First-principles data

At the PBEsol ΔSCF on r2SCAN+rVV10 geometries level, a surface Al atom (bonded to H and 3 N; 0.1 Å below the adsorbate-free surface's top heavy atom) beside intact adsorbed SiH2I2 on bare AlN(10-10) (coverage 1.08 per nm²) (remark: its lab check passed, but had no case like this; at best metastable, as a reacted form is lower) shows a core-level Al 2p3/2 binding-energy shift (relative to the substrate's own line) of 0.93 eV.